The (1 1 0) facet of LaScPd2 [P4/mmm] (4.8 Å film) was studied in r2SCAN+SOC, where its surface energy equals 0.87 J/m2. Within DFT (PBEsol), the (0 0 1) facet of Ag3In [Pmmn] (15.3 Å film) is found to have a surface energy of 0.79 J/m2. Within DFT (PBEsol), the (0 0 1) facet of celestine (SrSO4) [Pnma] (10.3 Å film) is found to have a surface energy of 0.40 J/m2. The (3 1 1) facet of Pt [Fm-3m] (3.5 Å film) was studied in hybrid DFT (HSE06) (remark: doubtful: it includes the strain energy of another functional's geometry), where its surface energy equals 1.92 J/m2. When Pt (Fm-3m) is measured, the mean surface energy is 2.28 J/m² (solid at melting point).